Computed values

r2SCAN+U shifted to the HSE06 gap run on InCr2F6 (space group C2) finished: refractive index at long wavelengths = 1.63, electronic permittivity = 2.66, refractive index at 589 nm = 1.67, birefringence at long wavelengths = 0.025, birefringence at 589 nm = 0.042, Abbe number = 20
r2SCAN shifted to the HSE06 gap+SOC run on ScPoBr (space group Pmmn) finished: refractive index at long wavelengths = 2.99, electronic permittivity = 8.96, refractive index at 589 nm = 3.45, birefringence at long wavelengths = 0.806, birefringence at 589 nm = 1.376, onset of direct absorption at 1 per μm = 1.03 eV
r2SCAN shifted to the HSE06 gap run on NaHP2O6 (space group C2/c) finished: refractive index at long wavelengths = 1.48, electronic permittivity = 2.20, refractive index at 589 nm = 1.49, birefringence at long wavelengths = 0.057, birefringence at 589 nm = 0.059, Abbe number = 81
r2SCAN shifted to the HSE06 gap run on lithium copper titanium sulfide Li2Cu2TiS4 (space group I-42m, #121) finished: refractive index at long wavelengths = 2.36, electronic permittivity = 5.55, refractive index at 589 nm = 2.54, birefringence at long wavelengths = 0.211, birefringence at 589 nm = 0.278, Abbe number = 8.8
r2SCAN+rVV10 shifted to the HSE06 gap run on RbKCa2As2 (space group P4mm) finished: refractive index at long wavelengths = 2.36, electronic permittivity = 5.58, refractive index at 589 nm = 2.69, birefringence at long wavelengths = 0.034, birefringence at 589 nm = 0.037, onset of direct absorption at 1 per μm = 2.40 eV
r2SCAN+U shifted to the HSE06 gap run on calcium cobalt iron oxide Ca12Co7FeO24 (space group P2, #3) finished: refractive index at long wavelengths = 2.12, electronic permittivity = 4.51, refractive index at 589 nm = 2.23, birefringence at long wavelengths = 0.216, birefringence at 589 nm = 0.294, onset of direct absorption at 1 per μm = 2.78 eV
r2SCAN shifted to the HSE06 gap run on Cu3NbSe3S (space group R3m) finished: refractive index at long wavelengths = 2.66, electronic permittivity = 7.07, refractive index at 589 nm = 2.92, birefringence at long wavelengths = 0.042, birefringence at 589 nm = 0.058, onset of direct absorption at 1 per μm = 2.88 eV
r2SCAN+rVV10 shifted to the HSE06 gap run on rubidium potassium thallium chloride Rb2KTlCl6 (space group P21/c, #14) finished: refractive index at long wavelengths = 1.70, electronic permittivity = 2.89, refractive index at 589 nm = 1.74, birefringence at long wavelengths = 0.003, birefringence at 589 nm = 0.003, Abbe number = 25
r2SCAN+rVV10 shifted to the HSE06 gap run on C5H5N3OS (space group P21/c, #14) finished: refractive index at long wavelengths = 1.78, electronic permittivity = 3.16, refractive index at 589 nm = 1.82, birefringence at long wavelengths = 0.411, birefringence at 589 nm = 0.455, Abbe number = 25
r2SCAN+U shifted to the HSE06 gap run on CaMn2F6 (space group P42/mnm) finished: refractive index at long wavelengths = 1.47, electronic permittivity = 2.15, refractive index at 589 nm = 1.48, birefringence at long wavelengths = 0.023, birefringence at 589 nm = 0.024, Abbe number = 76
r2SCAN+U shifted to the HSE06 gap run on lithium nickel manganese oxide LiNiMnO4 (space group Imma, #74) finished: refractive index at long wavelengths = 2.38, electronic permittivity = 5.65, refractive index at 589 nm = 2.61, birefringence at long wavelengths = 0.183, birefringence at 589 nm = 0.132, onset of direct absorption at 1 per μm = 2.41 eV
r2SCAN shifted to the HSE06 gap run on Sr2Pb7O16 (space group R-3) finished: refractive index at long wavelengths = 2.43, electronic permittivity = 5.93, refractive index at 589 nm = 2.59, birefringence at long wavelengths = 0.031, birefringence at 589 nm = 0.151, onset of direct absorption at 1 per μm = 1.28 eV
r2SCAN shifted to the HSE06 gap run on Eu2ScNbO7 (space group Imma) finished: refractive index at long wavelengths = 2.10, electronic permittivity = 4.43, refractive index at 589 nm = 2.18, birefringence at long wavelengths = 0.065, birefringence at 589 nm = 0.077, onset of direct absorption at 1 per μm = 2.88 eV
r2SCAN+rVV10 shifted to the HSE06 gap run on cesium lead tin sulfide Cs2PbSn2S4 (space group C2/m, #12) finished: refractive index at long wavelengths = 2.74, electronic permittivity = 7.52, refractive index at 589 nm = 3.15, birefringence at long wavelengths = 0.519, birefringence at 589 nm = 1.230, onset of direct absorption at 1 per μm = 1.43 eV
r2SCAN+rVV10 shifted to the HSE06 gap run on C17H21N (space group P-1, #2) finished: refractive index at long wavelengths = 1.70, electronic permittivity = 2.90, refractive index at 589 nm = 1.73, birefringence at long wavelengths = 0.176, birefringence at 589 nm = 0.200, Abbe number = 35
r2SCAN+rVV10 shifted to the HSE06 gap run on C12H10Cl2NNaO5 (space group P-1, #2) finished: refractive index at long wavelengths = 1.83, electronic permittivity = 3.36, refractive index at 589 nm = 1.93, birefringence at long wavelengths = 0.546, birefringence at 589 nm = 0.703, onset of direct absorption at 1 per μm = 3.09 eV